{"compound": "Sc6RuTe2", "space_group": "P31m", "system": "I substituting for Te, 1 in 6", "method": "HSE06", "ΔE_sub [eV]": 1.5}
{"compound": "InGa4Te7 (indium gallium telluride)", "space_group": "#31", "system": "Si_Ga (site 2 of 2), 1 in 8", "method": "PET-OMat-S (machine-learned potential)", "ΔE_sub [eV]": 0.5}
{"compound": "La-Pd-Al compound LaPd2Al2", "space_group": "#129", "system": "Zn_Pd (4-fold site), 1 in 16", "method": "PBEsol", "remark": "doubtful", "ΔE_sub [eV]": 1.0}
{"compound": "AlB2-type ScB2", "system": "F_B, 1 in 16", "method": "SevenNet-0 (machine-learned potential)", "ΔE_sub [eV]": -0.4}